Formula	Case	Theory	Remark	d(Si–C) between the attacked and leaving atoms [angstrom]	Distance from the molecule-derived attacking H to the attacked Si site [angstrom]	Internuclear distance r between the attacking and transferred H atoms of the molecule [angstrom]	C(leaving)–H(transferred) distance [angstrom]
Si₃₆N₂₂C₂₈H₅₄ model of a-SiCN:H at 39 at% H	reaction Si-CH3 + H2 → Si-H + CH4 of one molecule with one Si-CH3 bond, at one 1.85 Å bond picked for a low product, with the attacked Si bonded to 2 N and 2 C, and the leaving C to 3 H and 1 Si at angles of 108°, 110° and 114° to the bond, with the molecule beside it, before it reacts	r²SCAN+rVV10	the glass is a bond-switching model	1.85	5.66	0.74	4.24